DFT results

Q: What does HSE06 give for FeHfSbO6 (P42nm, tetragonal)?
A: The calculated band-gap energy is 3.42 eV.

Task: estimate the HSE06 result for LaTbS3 (Pnma, orthorhombic) (remark: 4f levels left out).
Answer: calculated band-gap energy 1.61 eV

Q: What does r²SCAN+rVV10 give for Sr2AuAs (Fm-3m, cubic)?
A: The calculated band-gap energy is 0.72 eV.

Task: estimate the r2SCAN result for La2NiPt4As3 (P-4m2, tetragonal).
Answer: calculated band-gap energy 0.00 eV

Task: estimate the HSE06 result for Cs3V5O14 (P31m, trigonal).
Answer: calculated band-gap energy 3.46 eV

Task: estimate the r2SCAN result for FrPdF5 (Imma).
Answer: calculated band-gap energy 0.45 eV

Q: What does r²SCAN+rVV10 give for AgHg2GaTe4 (I-42m, tetragonal)?
A: The calculated band-gap energy is 0.17 eV.

Task: estimate the HSE06 result for Mg2NiI6 (P-31m).
Answer: calculated band-gap energy 2.87 eV

Task: estimate the r²SCAN+rVV10 result for Sr3ZnBi (C2/m, monoclinic).
Answer: calculated band-gap energy 0.00 eV

Task: estimate the HSE06 result for Tl3Cu2HgF9 (P-3m1, trigonal).
Answer: calculated band-gap energy 2.90 eV

Task: estimate the HSE06 result for NaAgCl4 (P21/c).
Answer: calculated band-gap energy 1.89 eV

Q: What does HSE06 give for Ag2ZnSiTe4 (I-42m)?
A: The calculated band-gap energy is 0.96 eV.